Computed values

DFT-LDA predicts that Pt4Rb2Se3S3 (space group P1) (remark: doubtful: it includes the strain energy of another functional's geometry) has an enthalpy of mixing ΔH_mix from the R-3m end members RbPt2Se3 and RbPt2S3 of 2.433 meV atom⁻¹.